DFT results

Q³ α-cristobalite SiO2(101) surface (4.9 SiOH nm⁻²), band of the Si-O stretch of O bonded to Mo and Si (mixed with the Si-O stretch of OH bonded to Si; Mo-O stretch of O bonded to Mo and Si; one mode per cell) at the reacting site after the step O-MoCl4* + N2H4 → O-MoCl3(NHNH2)* + HCl (earlier: MoCl5 binds at O-H and loses Cl as HCl), cell area 1.6 nm² | DFT (PBEsol) (remark: the product may have lower forms) | ⟨d⟩ of the stretching bonds 1.636 Å